Simulation summary

KBrCl$_{2}$ (space group R$\bar{3}$m) by DFT-r2SCAN (remark: doubtful) -> hole mass (harmonic mean over directions) 2.452 m_e